monoclinic HfO2 (P21/c), vacancy of Hf next to interstitial Li, in its lowest form at each charge | DFT-r2SCAN (remark: not checked against measurements) | lowest eigenvalue of the elastic dipole tensor in charge state -1, with the Fermi level at the VBM (positive for lattice expansion) -5.9 eV | middle principal elastic dipole moment at charge -1, Fermi level at VBM (sign convention: positive expands the crystal) 1.0 eV | maximum eigenvalue of the elastic dipole tensor Pij for q = -1 and EF = E_VBM (positive = expansive) 10.2 eV
the aqueous equilibrium [Ru(H2O)6]³⁺ + CH3S⁻ ⇌ [Ru(CH3S)(H2O)5]²⁺ + H2O, ligand, in any protonation state: methanethiolate | r²SCAN-D4/SMD//B3LYP-D4 with 12 explicit outer waters (remark: the same calculation in ωB97M-V/SMD missed its lab check; the method's mean absolute error on like measurements is 1.9 log units; a structure keeps a stray imaginary mode) | log10 of the association constant at 25 °C 18.2
amorphous In-Ga oxide (In:Ga = 2:1), In atom (with a share of the trapped electrons; neighbours O at 2.18, 2.18, 2.18 and 2.21 Å; nearest metal In at 2.82 Å; 1.88 Å from the defect) at an O vacancy holding one H (charge -1; as H on metal; the missing O was bonded to 2 In and 1 Ga; nearest metals In at 1.4 Å, In at 1.9 Å, Ga at 2.2 Å, In at 3.4 Å and In at 3.4 Å) | DFT-r2SCAN (remark: a learned potential made the glass; metals trap two of the electrons, and in HSE06 such forms are almost never as stable as charge +1) | Δns in the atomic sphere relative to the same atom without the defect 0.10
tetragonal Zr3Te (I-4), at the r2SCAN equilibrium geometry | PBEsol + Boltzmann transport with a constant mean free path (remark: the same calculation in r2SCAN missed its lab check) | apparent carrier conc. n_Hall at 295 K (from magnitude of avg. RH) 2.36 ×10²² cm⁻³ | μH/λ at 295 K (mean free path λ in nm) 0.644 cm²/(V s)
dissociative electron ionisation of an isolated GeH2FCl molecule into GeH2F⁺, atomic chlorine and 2 outgoing electrons | B2GP-PLYP-D3(BJ)//ωB97X-D3(BJ) (remark: not checked against measurements) | thermodynamic threshold energy at 0 K 12.38 eV
In-Zn-O in the amorphous phase (In:Zn at. ratio 1:5), O vacancy (charge +1; the missing O was bonded to 3 In; nearest metals In at 2.0 Å, In at 2.0 Å, In at 2.2 Å, Zn at 3.2 Å and Zn at 3.2 Å) | DFT-r2SCAN (remark: not checked against measurements; a learned potential made the glass; it may ionize in a larger cell; this form is never the stable one in HSE06) | standard deviation σ of the entire In, Ga and H hyperfine pattern in ESR 237.4 mT | standard deviation of the complete electron paramagnetic resonance line shape from hyperfine coupling to all indium, gallium and hydrogen nuclei but the single largest contributor 47.9 mT | spin delocalization (participation ratio, fraction of the ~150-atom cell) 0.087
aqueous Ge(GeH3)(OH)2–H + H2O reaction (Ge–H cleavage, germanium cluster model), microsolvated by 3 additional waters, in pure water, associative channel | ωB97M-V/C-PCM//B3LYP-D4 (remark: this method missed its lab check; the change with temperature is unreliable; ωB97M-V's barriers for Ge and SiGe are far above those from measured etch rates) | log10(k_Eyring/s⁻¹) per bond at 80 °C in pure water -9.9 | log10(k_Eyring/s⁻¹) per bond at 160 °C in pure water -7.3
(CH3)3CN on the (110) surface of molybdenum precovered with 9.1 oxygen atoms per nm², simulation cell of 1.75 nm² in the surface plane | rev-vdW-DF2 | shortest adsorbate-to-substrate N–Mo bond distance 2.07 Å | longest C–C bond in the adsorbed species 1.54 Å | C–N bond distance in the adsorbate 1.51 Å
short-circuited metal-insulator-metal stack (metal: Al(111), insulator: wurtzite AlN(0001)), 8 cation planes thick, fcc Al strained to fit the film, abrupt single-domain model, polarized from bottom to top, with one N moved from the film's outermost layer into the electrode at the bottom interface, one per 58 Å², neutral cell, planes counted from the interface that the polarization points away from | r²SCAN+rVV10 (remark: not checked against measurements; an electrode reconstructed) | mean cation Bader charge q_Bader in cation plane 7 2.40 e | mean cation Bader charge q_Bader in cation plane 8 2.12 e
gas-phase reaction AlPhCl2 → AlCl2 + Ph | a collision-limit estimate on ωB97M(2)//PBE0-D3(BJ) (remark: not checked against measurements) | upper limit of log10 k∞ (k∞ in s⁻¹) at 200 °C -24.6 | upper limit of log10 k∞ (k∞ in s⁻¹) at 300 °C -16.9 | upper limit of log10 k∞ (k∞ in s⁻¹) at 400 °C -11.5
Ga-Zn-O in the amorphous phase (Ga:Zn at. ratio 1:5), Zn atom (neighbours O at 1.89, 1.90 and 2.00 Å; nearest metal Zn at 2.65 Å; 1.94 Å from the defect) at an O vacancy (charge +1; the missing O was bonded to 4 Zn; nearest metals Zn at 1.8 Å, Zn at 1.9 Å, Zn at 2.0 Å, Zn at 2.4 Å and Zn at 3.1 Å) | DFT-r2SCAN (remark: not checked against measurements; a learned potential made the glass; the isotropic part lacks core polarization; this form is never the stable one in HSE06) | isotropic ⁶⁷Zn hyperfine coupling constant 185 MHz | smallest-magnitude ⁶⁷Zn A-tensor principal component 172 MHz | principal ⁶⁷Zn hyperfine coupling constant of intermediate magnitude 177 MHz | ⁶⁷Zn hyperfine coupling Azz (largest-magnitude principal value) 207 MHz
In-Zn-O in the amorphous phase (In:Zn at. ratio 1:2), Zn atom (bonded to 4 O; 2.91 Å from the defect) at an O vacancy holding two H (charge +2; as one H on metal and a hydroxyl; the missing O was bonded to 2 In and 2 Zn; nearest metals Zn at 2.0 Å, In at 2.1 Å, In at 2.6 Å, Zn at 3.0 Å and Zn at 3.0 Å) | HSE06 on r²SCAN geometries (remark: such values missed their lab check; a learned potential made the glass) | C_Q(⁶⁷Zn) 26.3 MHz
hydrogenated amorphous silicon carbide (SiC:H) with 42% H (modelled as Si40C44H60), one HF molecule, at one cell's bottleneck, centred 1.13 Å from the nearest atom of the undisturbed glass, closest contact H to H 1.68 Å | PBE0-D3(BJ) on r²SCAN+rVV10 geometries (remark: not checked against measurements; the glass is a bond-switching model) | Ea for permeation (highest transition state on the easiest route through the glass vs. the free gas) 0.74 eV | energy barrier for diffusion along the easiest path through the glass (highest point minus lowest-energy site) 1.16 eV
amorphous phase of In-Ga-Zn-O with 2:1:2 cation stoichiometry, Zn atom (bonded to 4 O; 3.66 Å from the defect) at interstitial H (charge +1; as a hydroxyl; nearest metals In at 2.5 Å, In at 2.7 Å, In at 2.8 Å, Zn at 2.8 Å and In at 2.9 Å) | LAK on r²SCAN geometries (remark: such values missed their lab check; a learned potential made the glass; includes a lasting rearrangement of the glass; the sign means little, as η is near 1) | C_Q(⁶⁷Zn) -26.2 MHz
W(CH2)(CH3)* → W(CH3)* + CH2* on W(110) | RPBE//rev-vdW-DF2 (remark: this method puts whole depositions too far uphill) | surface reaction energy ΔE, each adsorbate in its own cell -0.25 eV
Σ19 (116)[1-10] symmetric tilt grain boundary in rock-salt MgO | DFT-HSE06 (remark: not checked against measurements) | W_sep 1.03 J/m²